Simulation summary

Q: What does r²SCAN+D3(BJ) give for Cd$_{Ga}$ in Au$_2$GaSn$_2$ in Cmc2$_1$, #36 (1/6 substitution)?
A: The density of states within about 0.4 eV of the Fermi energy is 0.296 states/eV per atom.

Q: What does r²SCAN+D3(BJ)-ATM give for BaRhIrSn$_2$ in I$\bar{4}$m2, #119?
A: The density of states within about 0.4 eV of the Fermi energy is 0.415 states/eV per atom.

Task: estimate the MS-PBEl result for V$_{Pt}^{0}$ in BaPtSi$_3$ in I4mm, #107 (25 atoms per supercell).
Answer: density of states within about 0.4 eV of the Fermi energy 0.319 states/eV per atom

Task: estimate the r²SCAN+rVV10 result for Bi$_{Te}$ in a sheet of WSTe (1/12 substitution).
Answer: net magnetic moment of the simulation cell (spin only) 1 μ_B and largest local magnetic moment (spin contribution) 0.179 μ_B

Task: estimate the r²SCAN result for rubidium cobalt fluoride in P4/mmm, #123 (remark: doubtful: the run may have ended in a false, metastable or unconverged electronic or spin state).
Answer: density of states within about 0.4 eV of the Fermi energy 0.707 states/eV per atom

Q: What does r²SCAN give for N substituting for S (site 5 of 6) in NaP2SbS6 in P21 (1 in 24)?
A: The lattice constant a is 6.484 Å, the b is 7.670 Å, the unit-cell parameter c is 9.417 Å, the average distance from the dopant site to its nearest neighbor is 1.585 Å and the ΔV$_{atom}$/V$_{atom}$ is -1.491 %.

Q: What does TASK give for a neutral Be vacancy in BeSe in P4/nmm (64-atom cell) (remark: doubtful: the moment doesn't fit the electron count, so bands are partly filled on this k-mesh)?
A: The calculated widest DOS gap near the Fermi level E$_F$ is 3.836 eV and the calculated energy gap between occupied and unoccupied states is 0.000 eV.
In experiments on undoped BeSe (F-43m), the band gap is 4.0 eV.

Task: estimate the rev-vdW-DF2 result for Al$_{Hf}^{0}$ in Hf$_2$NbAl in P4/mmm, #123 (32-atom supercell, referenced to the pure elements) (remark: doubtful: it includes the strain energy of another functional's geometry).
Answer: defect formation enthalpy ΔH$_f$ -0.39 eV

Q: What does PBEsol give for Ti$_{Bi}$ in Li$_2$AgBiCl$_6$ in R3, #146 (1/4 substitution)?
A: The net magnetic moment of the simulation cell (spin only) is 1 μ_B and the largest local magnetic moment (spin contribution) is 0.832 μ_B.

Q: What does MACE-MPA-0 (machine-learned potential) give for Cd$_2$Mg$_3$ZnO$_6$ in Cm, #8?
A: The ΔE$_f$ is -2.01 eV per atom.

Task: estimate the PBEsol result for Ti$_{Si}$ in Hf$_5$Si$_3$ in P6$_3$/mcm, #193 (1/12 substitution).
Answer: substitutional energy 3.18 eV

Task: estimate the mBEEF result for Sc$_3$NiCu$_2$(010) in Cmmm, #65 (d$_{slab}$ = 6.7 Å).
Answer: work function 3.53 eV